Simulation summary

tetragonal Mo3Pt5 (P4/mmm)
functional: r2SCAN
V/N: 15.2 A^3/atom

monoclinic C2H6Br2SSe (P21/c), external pressure of 1 GPa
functional: GW (G0W0@r2SCAN)
calculated direct band gap: 4.120 eV

hexagonal Ga4SiC4 (P63mc)
functional: r2SCAN
conduction-band effective mass: 0.29 m_e

Co3Ni7 (Amm2)
functional: PBEsol
average DOS within approximately ±0.2 eV of the Fermi level: 1.280 states/eV per atom
spin polarisation of the electronic states near the Fermi level: -75.60 %
maximum local spin moment: 1.687 μB

HfPd (P4/nmm), -1.5% biaxial strain in the (110) plane
functional: r2SCAN+rVV10
average DOS within approximately ±0.2 eV of the Fermi level: 0.750 states/eV per atom
avg. Fermi velocity v_F: 2.883 10⁵ m/s

monoclinic C6H9N3S2 (P21)
functional: LDA
calculated VBM–CBM gap: 1.64 eV

monoclinic MgHg3Se4 (C2/m)
functional: r2SCAN
formation enthalpy: -0.43 eV atom⁻¹

orthorhombic Zr3SnSi (Cmmm)
functional: r2SCAN
formation enthalpy: -0.73 eV atom⁻¹

tetragonal UBiTe (P4/nmm), under biaxial strain of +2% in the (001) plane
functional: PET-OMat-S (machine-learned potential)
strain energy: 8.506 meV atom⁻¹
mean in-plane normal stress in the tension-positive convention: 2.143 GPa

tetragonal Sc4RuCo (I422), external pressure of 2 GPa
functional: MS-B86bl
average DOS within approximately ±0.2 eV of the Fermi level: 0.956 states/eV per atom

CSe2 (Pna21)
functional: r2SCAN+rVV10
formation enthalpy: 0.68 eV atom⁻¹

orthorhombic GaAl4N5 (Imm2)
functional: HSE06
calculated VBM–CBM gap: 4.39 eV

Mg2ZnCdSeTe3 (Pm)
functional: PBEsol
reciprocal of the direction-averaged inverse hole effective mass: 0.361 m_e

orthorhombic Sr3PSb (Pmmn)
functional: PBEsol+D3(BJ)
E_onset (α = 10 μm⁻¹): 1.616 eV
reflectance at 589 nm: 39.67 %
589 nm refractive index: 3.720
extinction coefficient at 589 nm: 1.545
193 nm refractive index: 1.139
extinction coefficient at 193 nm: 1.646

monoclinic C2H6N4O2 (P21/c)
functional: LDA
remark: doubtful: it includes the strain energy of another functional's geometry
formation enthalpy: -0.63 eV atom⁻¹

orthorhombic La2RhPdB2N2 (C222)
functional: PET-OMat-S (machine-learned potential)
bulk modulus B: 148 GPa